First-principles data

clean Si(100)-p(2×2) (buckled dimers) + 10.2 Cl/nm², one impact of a neutral 25 eV Kr atom, straight down the normal, aimed 1.55 Å off the Cl atom sitting 0.7 Å below the top and 1.81 Å off the Cl atom sitting 1.9 Å below the top, slab at 0 K, depth measured downward from the host's highest atom, negative above
functional: r2SCAN molecular dynamics
remark: one trajectory, not a mean
kinetic energy carried by the projectile 47.2 fs into the trajectory: 15.00 eV
kinetic energy carried by the projectile 58.9 fs into the trajectory: 10.81 eV
kinetic energy carried by the projectile 126.6 fs into the trajectory: 3.69 eV
kinetic energy carried by the projectile 258.6 fs into the trajectory: 1.17 eV
kinetic energy carried by the projectile 393.6 fs into the trajectory: 1.68 eV
kinetic energy carried by the projectile 516.6 fs into the trajectory: 2.07 eV

the gas-phase dissociative ionization e⁻ + MgCp(iPr) → Mg(iPr) + Cp⁺ + 2 e⁻
functional: PBE0-D3(BJ)//ωB97X-D3(BJ)
remark: not checked against measurements
0 K thermochemical limit for the reaction: 11.66 eV

NbC (Fm-3m), Ag migration by the vacancy mechanism, on Nb's site, paired with a vacancy of Nb
functional: r2SCAN
remark: this method missed its lab check; an upper bound
extrinsic diffusion activation energy (fixed vacancy concentration): 3.44 eV

(101)-oriented α-cristobalite SiO₂ with a single-silanol surface concentration of 4.9 × 10¹⁴ cm⁻², C atom (in C6H16O4V; bonded to H, O and 2 C; one of 2 alike) of the adsorbed product of the step O-VO(OiPr)2* + H2O → O-V(OH)2(OiPr)2* (earlier: VO(OiPr)3 binds at O-H and loses OiPr as iPrOH), θ = 0.61 nm⁻²
functional: r2SCAN ΔSCF on r2SCAN+rVV10 geometries
remark: its lab check passed, but had no case like this; the product may have lower forms
C 1s core-level binding energy (CLBE, from the surface's pre-adsorption vacuum level, aligned to one measured peak): 292.02 eV

HfO2 (Pca21), interstitial O, net spin 1 μB at charge +1 and 0 μB at charge 0
functional: r2SCAN + one-dimensional multiphonon theory with HSE06 coupling
remark: one charge is never the lowest (negative U); from an extrapolated curve; such values missed their lab check badly, and real capture can be far faster
direct NMP hole capture cross section, 300 K, charge state 0: 4.9e-18 cm²

amorphous Ga-Zn oxide (Ga:Zn = 2:1), Zn atom (bonded to 5 O; 3.04 Å from the defect) at interstitial H (charge -1; as H on metal; nearest metals Ga at 1.7 Å, Ga at 1.8 Å, Zn at 2.7 Å, Zn at 3.0 Å and Ga at 3.1 Å)
functional: HSE06 on r2SCAN geometries
remark: such values missed their lab check; a learned potential made the glass; usually not the lowest form at this charge
electric quadrupole interaction constant C_Q(⁶⁷Zn): 39.8 MHz

Ni (Fm-3m), free-standing 0.87 nm diameter [110] nanowire, 14 atoms per repeat, 300 K, current along the wire
functional: PBEsol
remark: not checked against measurements
Sharvin conductance: 12.7 G₀
specific ballistic conductance Gb/A: 1.66 ×10¹⁵ S/m²
ballistic conductance per unit area relative to bulk: 0.871
CRTA conductivity divided by the bulk value at identical τ: 0.866
majority-spin fraction of the ballistic conductance: 33 %

ordered Mg₀.₅Zn₀.₅Se (P-4m2), Bi_Mg defect, ordered alloy
functional: HSE06
remark: a lower state may be missing; a charge may not be stable; a further charge may be stable
q_min (lowest stable charge state): -1 e